Simulation summary

Compound; Symmetry; System; experiment; Functional; Result
BaAl2PbO6; P4/mmm; -; -; MACE-MPA-0 (machine-learned potential); "shear modulus (Hill average) 50.18 GPa; Young's modulus (Hill average) 133.4 GPa; elastic constant C11 168.6 GPa; elastic constant C12 127.4 GPa; elastic constant C13 96.33 GPa; elastic constant C33 192.3 GPa"
In3AlSbAs3; P3m1; -; -; PBEsol; "shear modulus (Hill average) 24.67 GPa; Young's modulus (Hill average) 64.23 GPa; elastic constant C11 87.48 GPa; elastic constant C12 41.11 GPa; elastic constant C13 30.26 GPa; elastic constant C33 108.2 GPa"
ordered In0.5Ga0.5As; Amm2; -; -; PBE; "shear modulus (Hill average) 30.83 GPa; Young's modulus (Hill average) 77.56 GPa; Poisson's ratio (Hill average) 0.258; Vickers hardness (empirical estimate) 4.656 GPa; longitudinal speed of sound in a polycrystal 4.251 km/s; transverse speed of sound in a polycrystal 2.429 km/s"
ordered NiGe0.125Si0.875; Pm; -; -; SevenNet-0 (machine-learned potential); "shear modulus (Hill average) 37.01 GPa; Young's modulus (Hill average) 103.2 GPa"
KMgF3; Pm-3m; cell parameters taken from KMnF3; "unstrained KMgF3 (cubic perovskite, Pm-3m): shear modulus 48.75 GPa (293 K, Hill average of single-crystal elastic constants, ultrasonic pulse); unstrained KMgF3 (perovskite, Pm-3m): Poisson's ratio 0.233 (single crystal, 293 K, Hill average of single-crystal constants, ultrasonic pulse)"; PBE; "shear modulus (Hill average) 28.67 GPa; Young's modulus (Hill average) 67.69 GPa; elastic constant C11 63.43 GPa; elastic constant C12 21.30 GPa; elastic constant C44 35.24 GPa; Poisson's ratio (Hill average) 0.181"
AsPSe3; C2/m; -; -; PET-OMAD-S+D3(BJ) (machine-learned potential); "shear modulus (Hill average) 31.39 GPa; Young's modulus (Hill average) 77.61 GPa; Poisson's ratio (Hill average) 0.236"
B3NPAs; P3m1; -; -; PET-OMAD-S (machine-learned potential); "shear modulus (Hill average) 113.0 GPa; Young's modulus (Hill average) 279.6 GPa; elastic constant C11 290.4 GPa; elastic constant C12 129.5 GPa; elastic constant C13 75.25 GPa; elastic constant C33 466.7 GPa"
ScTaO4; Cmmm; -; -; MACE-MPA-0 (machine-learned potential); "shear modulus (Hill average) 89.82 GPa; Young's modulus (Hill average) 232.3 GPa; Poisson's ratio (Hill average) 0.293; longitudinal speed of sound in a polycrystal 6.825 km/s; transverse speed of sound in a polycrystal 3.691 km/s; elastic Debye temperature 533.2 K"
SnSi3C4; P3m1; -; -; PET-OMat-S (machine-learned potential); "shear modulus (Hill average) 141.0 GPa; Young's modulus (Hill average) 333.3 GPa; elastic constant C11 366.3 GPa; elastic constant C12 82.39 GPa; elastic constant C13 58.29 GPa; elastic constant C33 443.2 GPa"
Sc2CuGa8; P4/mmm; -; -; PET-OMat-S (machine-learned potential); "shear modulus (Hill average) 30.72 GPa; Young's modulus (Hill average) 80.66 GPa; elastic constant C11 114.5 GPa; elastic constant C12 38.91 GPa; elastic constant C13 55.33 GPa; elastic constant C33 120.4 GPa"
Mg2CdZn2O5; R3m; -; -; MACE-MPA-0 (machine-learned potential); "shear modulus (Hill average) 36.63 GPa; Young's modulus (Hill average) 98.54 GPa; elastic constant C11 166.9 GPa; elastic constant C12 76.14 GPa; elastic constant C13 67.88 GPa; elastic constant C33 196.7 GPa"
Na3LiAl4O8; C2; -; -; MACE-MPA-0 (machine-learned potential); "shear modulus (Hill average) 42.63 GPa; Young's modulus (Hill average) 108.2 GPa; Poisson's ratio (Hill average) 0.270; longitudinal speed of sound in a polycrystal 7.246 km/s; transverse speed of sound in a polycrystal 4.069 km/s; elastic Debye temperature 579.8 K"